DFT results

## AlHF2* dissociation to AlF2* + H* at the (110) surface of molybdenum
r2SCAN+rVV10//rev-vdW-DF2 results
remark: the same calculation in rev-vdW-DF2 missed its lab check
transition-state energy referenced to the vapor-phase reactant: -2.77 eV